HSE06 on r2SCAN geometries gives a Ga atom (bonded to 4 O; 3.75 Å from the defect) at an O vacancy (charge 0; the missing O was bonded to 3 Ga; nearest metals Ga at 1.6 Å, Ga at 1.6 Å, Ga at 2.9 Å, Zn at 3.7 Å and Ga at 3.7 Å) in non-crystalline Ga-Zn oxide of metal composition Ga:Zn = 5:1 (remark: such values missed their lab check; a learned potential made the glass) a ⁷¹Ga quadrupolar coupling constant C_Q of 20.0 MHz.

r2SCAN predicts that a Ga atom (bonded to 4 O at 1.79 to 1.91 Å) (the higher in coupling of 2 such) in non-crystalline Ga-Zn oxide of metal composition Ga:Zn = 2:1 (sample 7, generated by quenching, no defect introduced) (remark: such values missed their lab check; a learned potential made the glass) has a ⁷¹Ga quadrupolar coupling constant C_Q of 19.3 MHz and an electric field gradient asymmetry parameter of 0.71.

r2SCAN gives a Ga atom (bonded to 5 O; 3.34 Å from the defect) at interstitial H (charge -1; as a hydroxyl; nearest metals Ga at 2.4 Å, Ga at 2.5 Å, Ga at 2.7 Å, Ga at 2.8 Å and In at 3.2 Å) in non-crystalline In-Ga oxide of metal composition In:Ga = 1:2 (remark: such values missed their lab check; a learned potential made the glass; it may ionize in a larger cell; metals trap two of the electrons, and in HSE06 such forms are almost never as stable as charge +1) a ⁷¹Ga quadrupolar coupling constant C_Q of -12.2 MHz and an electric field gradient asymmetry parameter of 0.51.

r2SCAN gives a Ga atom (bonded to 4 O at 1.82 to 1.86 Å) (the highest in coupling of 3 such) in amorphous In-Ga-Zn oxide (In:Ga:Zn = 1:3:2) (defect-free, quenched sample 8) (remark: such values missed their lab check; a learned potential made the glass) a ⁷¹Ga quadrupolar coupling constant C_Q of 15.9 MHz and an electric field gradient asymmetry parameter of 0.24.

HSE06 on r2SCAN geometries gives a Ga atom (bonded to 5 O at 1.86 to 2.03 Å) in non-crystalline In-Ga oxide of metal composition In:Ga = 1:5 (sample 4, generated by quenching, no defect introduced) (remark: such values missed their lab check; a learned potential made the glass) a ⁷¹Ga quadrupolar coupling constant C_Q of -13.0 MHz.

HSE06 on r2SCAN geometries gives a Ga atom (bonded to 5 O; to 4 O without the defect; 3.60 Å from the defect) at an O vacancy holding one H (charge -1; as H on metal; the missing O was bonded to 3 In and 1 Ga; nearest metals Ga at 1.5 Å, In at 2.4 Å, In at 2.4 Å, In at 2.5 Å and Ga at 3.6 Å) in amorphous In-Ga oxide (In:Ga = 1:1) (remark: such values missed their lab check; a learned potential made the glass; it may ionize in a larger cell; metals trap two of the electrons, and in HSE06 such forms are almost never as stable as charge +1) a ⁷¹Ga quadrupolar coupling constant C_Q of 11.8 MHz.

HSE06 on r2SCAN geometries gives a Ga atom (bonded to 5 O; 3.76 Å from the defect) at an O vacancy (charge +2; the missing O was bonded to 1 In and 2 Ga; nearest metals Ga at 1.9 Å, Ga at 2.3 Å, In at 2.5 Å, In at 3.0 Å and Ga at 3.2 Å) in amorphous indium gallium zinc oxide with an atomic ratio of In:Ga:Zn = 2:3:1 (remark: such values missed their lab check; a learned potential made the glass) a ⁷¹Ga quadrupolar coupling constant C_Q of 9.6 MHz.

r2SCAN gives a Ga atom (bonded to 4 O; 3.07 Å from the defect) at an O vacancy with one H 2.6 Å away (charge -1; as H on metal; the missing O was bonded to 1 Ga and 2 Zn; the metals nearest to the vacant site are Zn at 1.4 Å, Zn at 1.5 Å, Zn at 1.8 Å, Ga at 2.5 Å and Zn at 2.9 Å) in non-crystalline Ga-Zn oxide of metal composition Ga:Zn = 1:5 (remark: such values missed their lab check; a learned potential made the glass; it may ionize in a larger cell; metals trap two of the electrons, and in HSE06 such forms are almost never as stable as charge +1) a ⁷¹Ga quadrupolar coupling constant C_Q of 9.3 MHz and an electric field gradient asymmetry parameter of 0.47.

HSE06 on r2SCAN geometries predicts that a Ga atom (bonded to 6 O at 1.88 to 2.31 Å) in amorphous In-Ga-Zn oxide (In:Ga:Zn = 3:2:1) (defect-free, quenched sample 6) (remark: such values missed their lab check; a learned potential made the glass) has a ⁷¹Ga quadrupolar coupling constant C_Q of -26.2 MHz.

HSE06 on r2SCAN geometries predicts that a Ga atom (bonded to 5 O; 3.97 Å from the defect) at an O vacancy (charge +2; the missing O was bonded to 2 Ga and 1 Zn; nearest metals Zn at 2.1 Å, Ga at 2.4 Å, Zn at 2.9 Å, Ga at 2.9 Å and In at 3.1 Å) in amorphous InGaZnO4 (remark: such values missed their lab check; a learned potential made the glass) has a ⁷¹Ga quadrupolar coupling constant C_Q of -23.9 MHz.

HSE06 on r2SCAN geometries predicts that a Ga atom (bonded to 4 O and 1 H; to 5 O without the defect; 2.10 Å from the defect) at an O vacancy holding one H (charge +1; as H on metal; the missing O was bonded to 2 Ga and 2 Zn; nearest metals Ga at 1.8 Å, Ga at 2.1 Å, Zn at 2.4 Å, Zn at 2.4 Å and Zn at 3.5 Å) in amorphous Ga-Zn oxide (Ga:Zn = 1:1) (remark: such values missed their lab check; a learned potential made the glass; the sign means little, as η is near 1) has a ⁷¹Ga quadrupolar coupling constant C_Q of -35.7 MHz.

r2SCAN predicts that a Ga atom (bonded to 6 O; to 5 O without the defect; 2.58 Å from the defect) at interstitial H (charge -1; as a hydroxyl; nearest metals Ga at 2.4 Å, Ga at 2.4 Å, Ga at 2.6 Å, Ga at 2.6 Å and Ga at 2.6 Å) in glassy Ga₂O₃ (remark: such values missed their lab check; a learned potential made the glass; metals trap two of the electrons; includes a lasting rearrangement of the glass) has a ⁷¹Ga quadrupolar coupling constant C_Q of 10.8 MHz and an electric field gradient asymmetry parameter of 0.45.

HSE06 on r2SCAN geometries gives a Ga atom (bonded to 4 O at 1.80 to 1.87 Å) (the lower in coupling of 2 such) in amorphous indium gallium zinc oxide with an atomic ratio of In:Ga:Zn = 1:4:1 (sample 6, generated by quenching, no defect introduced) (remark: such values missed their lab check; a learned potential made the glass; the sign means little, as η is near 1) a ⁷¹Ga quadrupolar coupling constant C_Q of 16.5 MHz.

HSE06 on r2SCAN geometries predicts that a Ga atom (bonded to 4 O; 3.52 Å from the defect) at interstitial H (charge +1; as a hydroxyl; nearest metals Ga at 2.5 Å, Zn at 2.6 Å, In at 3.0 Å, Zn at 3.0 Å and Zn at 3.1 Å) in amorphous In-Ga-Zn oxide (In:Ga:Zn = 1:3:6) (remark: such values missed their lab check; a learned potential made the glass) has a ⁷¹Ga quadrupolar coupling constant C_Q of -14.3 MHz.

HSE06 on r2SCAN geometries gives a Ga atom (bonded to 5 O at 1.84 to 2.16 Å) in non-crystalline In-Ga oxide of metal composition In:Ga = 2:1 (sample 3, generated by quenching, no defect introduced) (remark: such values missed their lab check; a learned potential made the glass) a ⁷¹Ga quadrupolar coupling constant C_Q of -27.5 MHz.

LAK on r2SCAN geometries gives a Ga atom (bonded to 5 O; 3.89 Å from the defect) at an O vacancy with one H 4.2 Å away (charge -1; as H on metal; the missing O was bonded to 1 In and 3 Zn; the metals nearest to the vacant site are Ga at 1.5 Å, In at 1.8 Å, Zn at 2.5 Å, Zn at 2.6 Å and Zn at 3.3 Å) in amorphous indium gallium zinc oxide with an atomic ratio of In:Ga:Zn = 1:1:4 (remark: such values missed their lab check; a learned potential made the glass; metals trap two of the electrons, and in HSE06 such forms are almost never as stable as charge +1) a ⁷¹Ga quadrupolar coupling constant C_Q of -15.8 MHz.